optB88-vdW//r²SCAN+rVV10 gives dicarbonyl(methylcyclopentadienyl)(nitrosyl)molybdenum adsorbed on bare Ru(0001) surface (simulation cell cross-section 1.01 nm²) (remark: not checked against measurements) a molecular adsorption energy (negative if bound) of -4.08 eV.
ωB97X-D3(BJ) gives the gas-phase formation of SiH₂ClOCH(CH₃)₂ and HCl from SiH₂Cl₂ and CH₃CH(CH₃)OH by protonolysis a new Si–O bond length in the first product of 1.63 Å, a Mayer bond order of the first product's new silicon–oxygen bond of 1.21, a first product's Hirshfeld charge on silicon of 0.40 e, a new H–Cl bond length in the second product of 1.28 Å and a Mayer's bond order for the new hydrogen-chlorine bond in the second-listed product of 0.99.
r²SCAN + Boltzmann transport with a constant relaxation time gives GaTa₄Se₈ in F-43m (crystal structure from r2SCAN) (remark: this method missed its lab check on Hall coefficients for a constant mean free path) an ordinary Hall effect (OHE) coefficient at 295 K (weak field, negative for electrons) of -19.9 ×10⁻¹⁰ m³/C.
HSE06 gives the polar Pca2₁ phase of HfO₂ with 25 cat.% Ce (fully relaxed, single Hf₂₄Ce₈O₆₄ SQS) (remark: not checked against measurements) a theoretical E_gap (counting any defect levels) of 3.88 eV.
PBEsol ΔSCF on r²SCAN+rVV10 geometries predicts that a Zn atom (in CH3Zn; bonded to C, and to 3 Ir of the surface) of reacted ZnMe2 (split into CH3Zn (on Ir) and CH3 (on Ir)) on Ir(111)-(2×2) with 0.25 ML of O in fcc sites (adsorption density 0.98 nm⁻²) (remark: not checked against measurements; other products may be lower) has a core-level Zn 2p3/2 binding-energy shift (relative to Zn bonded to 2 C in gaseous ZnMe2, after adding the adsorbate-free surface's work function) of -2.01 eV.
PBEsol ΔSCF on r²SCAN+rVV10 geometries gives a C atom (in C13H17HfO; bonded to 3 H and C; one of 2 alike) of the adsorbed product of the step O-H* + Hf(MeCp)2Me(OMe) → O-Hf(MeCp)2(OMe)* + CH4 on hydroxylated monoclinic HfO₂(-111) surface (2.3 terminal OH/nm², 2.3 bridging OH/nm²) (adsorption density 0.76 nm⁻²) (remark: not checked against measurements; the product may have lower forms) a core-level C 1s binding-energy shift (relative to C bonded to 3 H and C in gaseous Hf(MeCp)2Me(OMe)) of -0.26 eV.
HSE06 predicts that substitutional rhenium on the silicon site in α-quartz SiO₂ (remark: a charge may not be stable; a further charge may be stable) has a lowest stable defect charge state of -3 e.
rev-vdW-DF2 predicts that the band of the twist of SiH2 bonded to two Si (mixed with the motion of the slab's own bonds; one mode per cell) at the reacting site before the step SiH2* → Si* + H2(g) (bridging the two atoms of one dimer (Si and Si)) on Si(001)-2×1 without spectator adsorbates (supercell cross-section 2.4 nm²) has a harmonic vibrational wavenumber ν̃ of 534 cm^-1.
ωB97X-D3(BJ) predicts that gaseous HfCp(OMe)3 (name: (cyclopentadienyl)trimethoxohafnium) has a minimum Hf–C distance between central atom and ligand of 2.512 Å, a largest Hf–C separation between centre and ligand of 2.524 Å, a distance from central Hf to ligand O of 1.943 Å, a lowest value of ∠Cp_cent–Hf–O of 112 degrees, a largest Cp(centroid)–Hf–O angle of 114 degrees and an angle between two Hf–O bonds of 106 degrees.
HSE06 predicts that F interstitial in an Ru(0001)/amorphous HfO₂/Ru(0001) stack (at interface 1, 2.1 Å away from the last atomic plane of the electrode, 10.5×10¹³ cm⁻²) (remark: one site in one model; run without spin) has a number of electrons the electrode gains from the defect, from Bader analysis of -0.58 and an atoms-in-molecules (AIM) net charge on the fluorine atom of -0.79 e.
transition-state theory on HSE06-D3(BJ)//r²SCAN+rVV10 predicts that the reaction N-AlMe2* + NH3 + NH3 → N-AlMe(NH2)* + CH4 + NH3 (co-reactant's ligand exchange; following N-H* + AlMe3 → N-AlMe2* + CH4; the grafted Al is bonded to one N and two NH2 of the surface) on (0001) surface of β-Si₃N₄ covered by 6.0 NH₂ and 6.0 NH per nm² (periodic surface cell, 1.50 nm²) (remark: r2SCAN+rVV10 missed its lab check on barriers) has a log10[k(100 °C)/s⁻¹], starting from the adsorbed state of -8.6, a log10[k(200 °C)/s⁻¹], starting from the adsorbed state of -4.4, a log10[k(300 °C)/s⁻¹], starting from the adsorbed state of -1.7 and a log10[k(400 °C)/s⁻¹], starting from the adsorbed state of 0.2.
r2SCAN gives aluminum diffusion by exchange with a vacancy in W₂C in P-31m (on the W sublattice, in a pair with one W vacancy) a QTAIM charge of Al in the ground-state configuration of 2.20 e, an Al magnetic moment in the lowest-energy configuration of 0.0 Bohr magnetons, a ground-state relaxation volume of -5.1 Å^3 and a shortest Al–C interatomic distance in the most stable configuration of 2.10 Å.
r²SCAN-D4//ωB97X-D3(BJ) gives the gas-phase dissociative electron attachment e⁻ + GeMe3(NH2) → GeMe3 + NH2⁻ (remark: not checked against measurements) a thermochemical threshold E_th(0 K) of 3.02 eV.
transition-state theory on r²SCAN+rVV10 gives the reaction C6H6N* + H* → aniline at a full inhibitor layer of aniline (bound by aniline + OH* → C6H6N* + H2O; 3.6 per nm²) on wurtzite CoO(0001) with 5.7 bridging OH per nm² (a model of cobalt's native oxide) (1.40 nm² cell) (remark: this method missed its lab check on layers' densities and losses; a lower path may exist) a forward activation energy from the Arrhenius equation at 250 °C of 0.77 eV, a log10 of the forward-reaction A-factor (in 1/s) at 250 °C of 12.6, a log10 of the forward rate coefficient in s⁻¹ at 250 °C of 5.2 and a log10 of the rate constant of the reverse reaction in s⁻¹ at 250 °C of 11.6.
HISS predicts that F_i in a-In-Ga-O (In:Ga = 1:1) (fluoride site at q = -1, F–In bond lengths 2.16 and 2.28 Å, Fermi level at the CBM, referenced to ½F₂) (remark: a learned potential made the glass; not checked against measurements; one site in one model) has a charged-state formation energy (q = -1) of -3.97 eV.
B2GP-PLYP-D3(BJ)//ωB97X-D3(BJ) predicts that the gas-phase ion-pair formation e⁻ + InCl2(NHtBu) → InCl(NHtBu)⁺ + Cl⁻ + e⁻ (remark: not checked against measurements) has a thermochemical threshold E_th(0 K) of 7.23 eV.
scalar-relativistic ωB97M-V gives a single gas-phase pair of neutral Li and Mg atoms (lowest-energy electronic solution found, vs. two non-interacting atoms) (remark: not checked against measurements) an interaction potential at an internuclear distance of 1.2 Å of 9.073 eV, an interaction potential at an internuclear distance of 1.3 Å of 7.140 eV, an interaction potential at an internuclear distance of 1.4 Å of 5.693 eV, an interaction potential at an internuclear distance of 1.5 Å of 4.557 eV, an interaction potential at an internuclear distance of 1.6 Å of 3.643 eV and an interaction potential at an internuclear distance of 1.8 Å of 2.314 eV.
LAK on r²SCAN geometries gives a Ga atom (bonded to 5 O; 3.65 Å from the defect) at interstitial H (charge +1; as a hydroxyl; nearest metals Zn at 2.4 Å, In at 2.6 Å, In at 2.7 Å, In at 2.8 Å and In at 2.8 Å) in amorphous InGaZnO4 (cooled at 3 K/ps) (remark: such values missed their lab check; a learned potential made the glass) a ⁷¹Ga QCC (C_Q) of 16.4 MHz.
r²SCAN+rVV10 predicts that a 2-atom Cu cluster on a single sheet of h-BN (minimum-energy piled-up or vertical arrangement) has a r_min(Cu-Cu) within the cluster of 2.19 Å, a min. distance to a surface nitrogen atom of 2.02 Å, a net Bader charge of the cluster of 0.00 e, a net Hirshfeld spin moment of the cluster of 0.0 Bohr magnetons and a binding energy of the cluster to the surface, relative to the free cluster in the same frozen geometry (positive if bound) of 1.05 eV.
HSE06 on r²SCAN geometries gives an O atom (bonded to 4 In; 2.65 Å from the defect) at interstitial H (charge -1; as a hydroxyl; nearest metals Zn at 2.0 Å, In at 2.4 Å, In at 2.7 Å, In at 2.7 Å and In at 3.0 Å) in non-crystalline In-Zn oxide of metal composition In:Zn = 1:1 (remark: such values missed their lab check; a learned potential made the glass; metals trap two of the electrons, and in HSE06 such forms are almost never as stable as charge +1) a ¹⁷O quadrupole coupling constant (C_Q) of 2.56 MHz.
ωB97M-V//ωB97X-D3(BJ) gives the gas-phase dissociation AlMe2(AsH3) → AlMe(AsH3) + CH3 (remark: not checked against measurements) a dissociation energy at 0 K of 1.93 eV.
transition-state theory on optB88-vdW//r²SCAN+rVV10 predicts that the reaction Mo(CO)6 → Mo(CO)5* + CO* on bare cubic TaN(100), distorted (surface cell area 1.54 nm², p = 10 Pa) (remark: r2SCAN+rVV10 missed its lab check on sticking probabilities; a structure isn't fully relaxed; its electronic state is in doubt; the ideal slab's distortion is peculiar to this cell; the saddle may be that of another motion) has an Arrhenius activation energy referenced to the adsorbed state at 250 °C of 0.53 eV, a log10[k(250 °C)/s⁻¹] for the adsorbed precursor state reacting of 8.4, a log10 of the rate constant of the reverse reaction in s⁻¹ at 250 °C of 11.1 and a log10 of the forward turnover frequency in s⁻¹ at 250 °C, neglecting the reverse reaction of 4.2.
ωB97M-V//ωB97X-D3(BJ) predicts that the gas-phase dissociation WO2H⁻ → W(O)H⁻ + O (remark: not checked against measurements; a ground state's spin is unsure; spin-contaminated) has a fragmentation energy at 0 K of 7.94 eV.
ωB97X-D3(BJ) predicts that the gas-phase protolysis WOCl4 + H2O2 → WO(OOH)Cl3 + HCl has a new W–O bond length in the first product of 1.92 Å, a Mayer bond order of the first product's new tungsten–oxygen bond of 1.24, a first product's Hirshfeld charge on tungsten of 0.70 e, a new H–Cl bond length in the second product of 1.28 Å and a Mayer's bond order for the new hydrogen-chlorine bond in the second-listed product of 0.99.